Simulation summary

Task: estimate the r²SCAN result for Ta2WCN2 [No. 187].
Answer: density of states within about 0.2 eV of the Fermi energy 0.228 states/eV per atom

When Cu2O (Pn-3m) is measured, the band gap is 2.2 eV (cuprite).
Task: estimate the GW (G0W0 from LDA) result for Cu2O [Pn-3m].
Answer: calculated energy gap 1.40 eV

Task: estimate the MACE-MPA-0 (machine-learned potential) result for TaNbN2 [Ama2] (-0.8% biaxial strain in the (100) plane).
Answer: E_strained − E_unstrained 3.505 meV per atom and average in-plane stress (tensile positive) -6.502 GPa

Q: What does PET-OMAD-S+D3(BJ) (machine-learned potential) give for BiSbSe2Te [No. 160] (+2.4% biaxial (0001) strain at constant perpendicular cell length)?
A: The E_strained − E_unstrained is 9.753 meV per atom and the average in-plane stress (tensile positive) is 2.255 GPa.

Task: estimate the PW91 result for Pb2NbSnO6 [No. 225] (remark: doubtful: it includes the strain energy of another functional's geometry).
Answer: heat of formation -1.67 eV atom⁻¹

Q: What does HSE06@PBE give for HgBe3S2Se2 [Pmm2] (+1% biaxial strain in the (010) plane)?
A: The calculated energy gap is 2.35 eV.

Q: What does r²SCAN give for Zn5Ge3O8 [No. 8] (fixed Sn5Ge3O8 cell)?
A: The calculated energy gap is 0.00 eV.

Q: What does LDA give for Ba [No. 191]?
A: The density of states within about 0.4 eV of the Fermi energy is 1.273 states/eV per atom and the ΔE vs. BCC is 305.6 meV per atom.